{"formula": "rhombohedral Ni2Ge3O8", "sg": "R-3m", "case": "temperature: 600", "xc": "r²SCAN+U", "remark": "without scattering by spins", "largest principal value of the r2SCAN+U BTE lattice thermal conductivity tensor at 600 K [W/m-K]": 8.11, "r2SCAN+U BTE mean phonon thermal conductivity at 600 K neglecting phonon-isotope scattering [W/m-K]": 6.68, "r2SCAN+U phonon thermal conductivity in the a direction at 600 K from Boltzmann transport theory [W/m-K]": 8.11, "lattice thermal conductivity along the b axis at 600 K (BTE, r2SCAN+U) [W/m-K]": 8.11, "lattice thermal conductivity along the c axis at 600 K (BTE, r2SCAN+U) [W/m-K]": 3.61}